Computed values

| compound | space group | system | theory | remark | result |
|---|---|---|---|---|---|
| PtSeS | P-3m1 | - | PBE+D3(BJ) | doubtful | near-Fermi-level density of states (DOS, window half-width ≈ 0.2 eV) 0.169 states/eV per atom |
| PbCdTe2 | R-3m | -2.4% uniaxial strain along [0001] | DFT-PBE | - | near-Fermi-level density of states (DOS, window half-width ≈ 0.2 eV) 0.083 states/eV per atom |
| C15 SrPd<sub>2</sub> | Fd-3m | lattice parameters set to CaPd<sub>2</sub> values | DFT (r2SCAN) | - | near-Fermi-level density of states (DOS, window half-width ≈ 0.2 eV) 0.365 states/eV per atom; G<sub>H</sub> 46.15 GPa; E<sub>VRH</sub> 123.7 GPa; elastic stiffness constant C<sub>11</sub> 174.7 GPa; elastic stiffness constant C<sub>12</sub> 105.7 GPa; elastic stiffness constant C<sub>44</sub> 56.10 GPa |
| IrRhAl2 | P4/mmm | - | DFT (LDA) | - | near-Fermi-level density of states (DOS, window half-width ≈ 0.2 eV) 0.269 states/eV per atom; Fermi-surface average of v<sub>F</sub> 4.567 10⁵ m/s |
| Ga<sub>2</sub>NP | P-3m1 | - | DFT (r2SCAN) | - | near-Fermi-level density of states (DOS, window half-width ≈ 0.2 eV) 0.314 states/eV per atom; Fermi-surface average of v<sub>F</sub> 9.315 10⁵ m/s |
| MgW | Cmmm | +0.75% equibiaxial strain in (001) | SCAN | - | near-Fermi-level density of states (DOS, window half-width ≈ 0.2 eV) 0.519 states/eV per atom; Fermi-surface average of v<sub>F</sub> 5.252 10⁵ m/s; strain-induced change in total energy 2.361 meV/atom; average of the two in-plane principal stresses (tension taken as positive) 3.083 GPa |
| Si<sub>2</sub>CrMo<sub>2</sub>N<sub>5</sub> | R3m | - | DFT-PBEsol | not the ground state; doubtful | near-Fermi-level density of states (DOS, window half-width ≈ 0.2 eV) 0.447 states/eV per atom; largest atomic spin magnetic moment 1.557 μB |
| ScTa<sub>2</sub>Fe | P4/mmm | - | r2SCAN+rVV10 | - | near-Fermi-level density of states (DOS, window half-width ≈ 0.2 eV) 0.734 states/eV per atom; Fermi-surface average of v<sub>F</sub> 3.726 10⁵ m/s; near-E<sub>F</sub> spin polarization -4.80 %; largest atomic spin magnetic moment 1.472 μB |
| TiWC<sub>2</sub> | R-3m | lattice parameters set to ZrWC<sub>2</sub> values | LDA (VWN) | - | near-Fermi-level density of states (DOS, window half-width ≈ 0.2 eV) 0.366 states/eV per atom; Fermi-surface average of v<sub>F</sub> 5.233 10⁵ m/s |
| Hg<sub>2</sub>O | Pn-3m | - | DFT-PBE | doubtful | near-Fermi-level density of states (DOS, window half-width ≈ 0.2 eV) 0.261 states/eV per atom |
| WSiC2 | P63mc | - | SCAN | - | near-Fermi-level density of states (DOS, window half-width ≈ 0.2 eV) 0.425 states/eV per atom |
| WNbTe4 | - | sheet | DFT-PBEsol | - | near-Fermi-level density of states (DOS, window half-width ≈ 0.2 eV) 0.305 states/eV per atom |